vacancy-ordered double perovskite Rb2HfBr6 in Fm-3m
functional: DFT-HSE06
calculated direct gap E$_g$^dir: 4.27 eV

TlYTe$_2$ in R-3m, #166
functional: r2SCAN+rVV10
calculated direct gap E$_g$^dir: 1.55 eV